First-principles data

Compound, Symmetry, Case, Method, Remark, Result
Cu₂ScYO₄, P3̄m1, "(112̄0)-oriented surface, 5.0 Å thick film", HISS, -, theoretical band gap 3.7 eV
alpha-cristobalite germanium oxide, P4₁2₁2, "Ti_Ge center, 1 in every 8 substituted", vdW-DF-C09, doubtful: it includes the strain energy of another functional's geometry, substitution energy -4.7 eV
Pt2Sn3, P63/mmc, "W substituting for Sn (10-fold site), 16.7% W", mBEEF, -, density of states within about 0.4 eV of the Fermi level 0.452 states/eV per atom
RuIr3Co3, P63/m, "Cu substituting for Ru, 1 in 4", PBEsol+DMFT, -, largest lasting moment of a d shell in the paramagnet 0.481 μB; largest instantaneous moment of a d shell 1.568 μB
ZnPd₄Sr₂P₃, C222, -, rev-vdW-DF2, -, density of states within about 0.4 eV of the Fermi level 0.485 states/eV per atom
ordered Hf₀.₅Zr₀.₅S₂, -, "V_S[0] center (next to 1 Hf and 2 Zr) in a sheet, 24-atom host supercell", r2SCAN+D3(BJ)-ATM, -, work function 4.9 eV
MgAl2O4, I41/amd, -, DD-r2SCANH, -, theoretical widest gap near the Fermi level 9.134 eV; theoretical gap between filled and empty levels 9.134 eV
Zn₂Cd₄S₅Te, P1, -, PBEsol, -, theoretical widest gap near the Fermi level 0.277 eV; theoretical gap between filled and empty levels 0.277 eV
Bi₂Sr₂Ba₂S, I4/mmm, -, SOGGA, -, hole mass (harmonic mean over directions) 0.381 m_e
Ga3AlPN2As, Pm, -, GW (G₀W₀@HSE06), -, theoretical band gap 1.1 eV
Zr2CoAl8, P4/mmm, "neutral Zr interstitial, 33-atom cell", r²SCAN, -, largest shift of a host atom 0.449 Å
Al₃P₂Sb, I4̄m2, "Hg_Al center (next to 2 P and 2 Sb), 1 in every 15 substituted", r2SCAN-L, doubtful: it includes the strain energy of another functional's geometry, substitution energy 1.7 eV
Na2MgZrSe4, P2/m, -, MACE-MPA-0 (machine-learned potential), -, bulk modulus 41 GPa
Pd₂PtSc₅, Fmmm, "Pd_Pt[0] center, 32-atom host supercell", r²SCAN, -, mean outward shift of the defect site's first shell of neighbours 0.036 Å; largest shift of a host atom 0.041 Å
inverse Heusler CoFe₂Ge, -, "Ni_Fe center (next to 4 Co and 4 Fe), 1 in every 16 substituted", PBEsol, -, substitution energy 0.2 eV
Sr₂Li₂AsP, Pmc2₁, -, PBEsol, -, density 3.744 g/cm³; mean distance to the nearest neighbour 2.777 Å; lattice constant a 4.425 Å; lattice constant b 7.925 Å; lattice constant c 7.464 Å; mean distance from As to its 9 nearest neighbours 2.976 Å
Cu2CdSiS4, Pmn21, "Ta substituting for Cu, 1 in 8", SOGGA11, "doubtful: the moment doesn't fit the electron count, so bands are partly filled on this k-mesh", net spin moment of the cell 1.447 μB; largest spin moment on one atom 0.560 μB
TaTi₄N₄, I4/m, "V_Ta[0] center, 36-atom host supercell", LDA, -, density of states within about 0.4 eV of the Fermi level 0.406 states/eV per atom
LaKGeSe₄, P2₁, "Ge_Se[0] center (site 1 of 4), 28-atom host supercell", r²SCAN, -, mean outward shift of the defect site's first shell of neighbours -0.146 Å; largest shift of a host atom 0.271 Å
BaYCuSe3, Cmcm, "Sr substituting for Ba, 1 in 6", HSE06, -, theoretical widest gap near the Fermi level 1.853 eV; theoretical gap between filled and empty levels 1.853 eV
BaSrTe2, R3m, "(11-20) surface, 4.7 Å film", PBEsol+D3(BJ), -, electron affinity 1.8 eV
Al₄Mn₄WCr₃Mo₄, P4̄3m, -, LDA, -, density of states within about 0.4 eV of the Fermi level 0.979 states/eV per atom; spin polarisation near the Fermi level -21.72 %; largest spin moment on one atom 0.990 μB; energy of mixing from MoCrMnAl and MoWMnAl in the F-43m structure 8.654 meV/atom
AlCuSeTe, I2₁2₁2₁, -, r²SCAN, -, theoretical band gap 1.2 eV
ordered ZnS₀.₅Se₀.₅, Cm, "V_Se[0] center (site 2 of 4), 32-site supercell, all Δμ = 0 relative to the elemental phases", rev-vdW-DF2, doubtful: it includes the strain energy of another functional's geometry, formation energy 3.1 eV